crystal, case, theory, remark, XPS chemical shift ΔE_b of the In 3d level relative to its mean in the defect-free film [eV]
"amorphous mixed oxide of indium, gallium and zinc in the atomic proportions 2:1:3", "In atom (with a share of the trapped electrons; neighbours O at 2.14, 2.21, 2.33 and 2.36 Å; nearest metal Ga at 2.86 Å; 1.87 Å from the defect) at an O vacancy holding one H (charge -1; as H on metal; the missing O was bonded to 2 In and 1 Ga; nearest metals In at 1.9 Å, Ga at 1.9 Å, In at 2.4 Å, Zn at 2.6 Å and Zn at 3.3 Å)", r2SCAN ΔSCF, "not checked against measurements; a learned potential made the glass; it may ionize in a larger cell; metals trap two of the electrons, and in HSE06 such forms are almost never as stable as charge +1; without the cell's charged background, about 0.2 eV higher per unit of positive charge", -0.36